| compound | space group | method | avg. Bader charge (Ag) [e] | avg. Bader charge (Sc) [e] | avg. Bader charge (U) [e] | avg. Bader charge (Se) [e] |
|---|---|---|---|---|---|---|
| Ag₂Sc₂Se₆U | C2/m, #12 | r2SCAN+rVV10 | 0.39 | 1.79 | 1.95 | -1.05 |